First-principles data

Within LAK on r2SCAN geometries, an O atom (bonded to 2 Ga and 1 Zn; 3.67 Å from the defect) at an O vacancy holding one H (charge -1; as H on metal; the missing O was bonded to 2 Ga and 2 Zn; nearest metals Zn at 2.0 Å, Ga at 2.0 Å, Zn at 2.0 Å, Ga at 2.4 Å and Zn at 3.3 Å) in InGaZnO<sub>4</sub> (amorphous) (remark: such values missed their lab check; a learned potential made the glass; metals trap two of the electrons, and in HSE06 such forms are almost never as stable as charge +1) is found to have a NQCC C_Q for ¹⁷O of 4.39 MHz.